First-principles data

Q: What does r2SCAN+rVV10 give for the reaction [C6H5N]H* + HfCl4 → [C6H5N]HfCl3* + HCl at a full inhibitor layer of aniline (bound by aniline → C6H6N* + H*; 1.4 per nm²) on amorphous SiO$_2$ after drying, with exposed, strained Si and a free OH coverage of 1.4 per nm² (lateral cell area: 1.45 nm²) (remark: not checked against measurements; from a constrained structure, not a true saddle; one patch of a glass that a learned potential made; the slab has a lower form)?
A: The transition-state energy (relative to the separated reactants) is 0.40 eV and the activation barrier (from the adsorbed state) is 1.60 eV.

Task: estimate the transition-state theory on rev-vdW-DF2//r2SCAN+rVV10 result for the reaction OH* + triazole → C2H2N3* + H2O (triazole = 1,2,4-triazole) on amorphous HfO2 with 6.7 OH per nm² (1.19 nm² cell, gas at 10 Pa) (remark: this method missed its lab check on sticking probabilities; a lower path may exist; one patch of a glass that a learned potential made).
Answer: Arrhenius activation energy of the reaction from the adsorbed state (250 °C) 0.54 eV, log10 of the rate constant of the reaction from the adsorbed state in s⁻¹ (250 °C) 7.6 and log10 of the reaction probability per collision (250 °C) -0.3

Task: estimate the RPBE ΔSCF on r2SCAN+rVV10 geometries result for a surface Ru atom (bonded to H and 9 Ru, and to C and Si of the adsorbate; level with the adsorbate-free surface's top heavy atom) beside reacted SiMe2Cl2 (split into C2H6ClSi (on Ru) and Cl (on Ru)) on bare (0001)-oriented ruthenium surface (at a coverage of 0.99/nm²) (remark: its lab check passed, but had no case like this; other products may be lower).
Answer: core-level Ru 3d5/2 binding energy (from the Fermi level, calibrated to one measured line) 279.73 eV and core-level Ru 3d5/2 binding-energy shift (relative to the substrate's own line) -0.26 eV

Task: estimate the HSE06 on r2SCAN geometries result for an O atom (bonded to 2 In and 1 Ga; 3.36 Å from the defect) at interstitial H (charge -1; as a hydroxyl; nearest metals Ga at 2.4 Å, Zn at 2.5 Å, Ga at 3.1 Å, Ga at 3.6 Å and Zn at 3.6 Å) in a-InGaZnO$_4$ at a low density of 5.24 g/cm³ (remark: such values missed their lab check; a learned potential made the glass; it may ionize in a larger cell; metals trap two of the electrons, and in HSE06 such forms are almost never as stable as charge +1; includes a lasting rearrangement of the glass).
Answer: quadrupole coupling C_Q of ¹⁷O 3.98 MHz

Q: What does r2SCAN+rVV10 give for the W adatom on freestanding monolayer 2H-WS$_2$ under 2% biaxial tensile strain?
A: The most stable charge with Fermi level in mid gap is 0.00 e.

Q: What does r2SCAN+rVV10 give for a surface Mo atom (bonded to 2 O and 10 Mo, and to C of the adsorbate; 1.1 Å below the adsorbate-free surface's top heavy atom) beside intact adsorbed RuCpEt(CO)2 on p(2×1)-O/Mo(110) (0.5 ML, threefold hollow) (at a coverage of 0.89/nm²)?
A: The bond length Mo-O is 2.06 Å, the shortest bond length Mo-Mo is 2.58 Å, the longest bond length Mo-Mo is 3.27 Å and the bond length Mo-C (to the adsorbate) is 2.52 Å.

Task: estimate the r2SCAN result for the Ru-O pair (Ru on Cu's site and interstitial O) in Cu (Fm$\bar{3}$m) (cell with 108 lattice sites, defect–defect distance 2.00 Å, 4 bridging host atoms, O 5-fold coordinated to Cu).
Answer: shortest O-Cu distance 1.94 Å

Q: What does transition-state theory on HSE06-D3(BJ)//r2SCAN+rVV10 give for the reaction O-H* + MoOCl4 → O-MoOCl3* + HCl at a full inhibitor layer of (dimethylamino)trimethylsilane (bound by SiMe3(NMe2) + H* → SiC3H9* + C2H7N; 2.7 per nm²) on amorphous Al$_2$O$_3$ with 7.2 OH per 100 Å² of surface (1.11 nm² supercell, gas pressure 10 Pa) (remark: not checked against measurements; one patch of a glass that a learned potential made; the slab has a lower form; with estimated vibrations)?
A: The Arrhenius activation energy of the reaction from the adsorbed state (400 °C) is 1.32 eV, the log10 of the rate constant of the reaction from the adsorbed state in s⁻¹ (400 °C) is 2.5, the log10 of the reverse rate constant in s⁻¹ (400 °C) is 10.7 and the log10 of the reaction probability per collision (400 °C) is -8.7.